PBEsol run on Si: the Si(001) surface with 3 N and 2 H added, structure 4a680c finished: energy from the start = 0.07 eV